{"formula": "La4AuBr5", "sg": "C2/m", "case": "substitutional iodine on the bromine site (IBr) (site 2 of 3), sublattice concentration 1/15", "xc": "HSE06 hybrid DFT", "remark": "doubtful: it includes the strain energy of another functional's geometry", "energy of substitution [eV]": 0.48}
{"formula": "Sc2TiRh5B2", "sg": "P4/mbm", "case": "substitutional selenium on the boron site (SeB), sublattice concentration 1/8", "xc": "vdW-DF", "remark": "doubtful: it includes the strain energy of another functional's geometry", "energy of substitution [eV]": 2.27}
{"formula": "Pt2In3", "sg": "P-3m1", "case": "Ir substituting for Pt, 1 in 12", "xc": "SevenNet-l3i5 (machine-learned potential)", "energy of substitution [eV]": 0.79}
{"formula": "Ag2IrF6", "sg": "P-31m", "case": "substitutional mercury on the silver site (HgAg), sublattice concentration 1/6", "xc": "DFT-LDA", "remark": "doubtful: it includes the strain energy of another functional's geometry", "energy of substitution [eV]": -0.60}
{"formula": "infinite-layer CaCuO2", "case": "substitutional molybdenum on the copper site (MoCu), sublattice concentration 1/8", "xc": "HSE06 hybrid DFT", "energy of substitution [eV]": -1.94}
{"formula": "ordered Rb0.5Li0.5Cl", "sg": "Cmcm", "case": "substitutional selenium on the chlorine site (SeCl) (4-fold site), sublattice concentration 1/24", "xc": "DFT (PBEsol)", "energy of substitution [eV]": 3.32}
{"formula": "TiCuAl5", "sg": "R3m", "case": "substitutional zirconium on the titanium site (ZrTi), sublattice concentration 1/4", "xc": "MACE-MPA-0 (machine-learned potential)", "energy of substitution [eV]": 0.17}
{"formula": "CaWO4", "sg": "C2/c", "case": "substitutional zinc on the tungsten site (ZnW), sublattice concentration 1/4", "xc": "HSE06 hybrid DFT", "energy of substitution [eV]": 11.21}
{"formula": "Fr2MgS2", "sg": "Ibam", "case": "substitutional tellurium on the sulfur site (TeS), sublattice concentration 1/12", "xc": "PET-MAD-S 1.6+D3(BJ) (machine-learned potential)", "energy of substitution [eV]": 0.82}
{"formula": "Ag3In2GaSe6", "sg": "C2", "case": "substitutional cadmium on the indium site (CdIn) (site 1 of 3), sublattice concentration 1/4", "xc": "PET-OMat-S (machine-learned potential)", "energy of substitution [eV]": 0.51}
{"formula": "MgPb3S4", "sg": "C2/m", "case": "Sb substituting for Mg, 1 in 6", "xc": "TM", "remark": "doubtful", "energy of substitution [eV]": 2.78}
{"formula": "Ba2In2O5", "sg": "Ima2", "case": "Cd substituting for In (6-fold site), 1 in 8", "xc": "optPBE-vdW", "remark": "doubtful: it includes the strain energy of another functional's geometry", "energy of substitution [eV]": 2.32}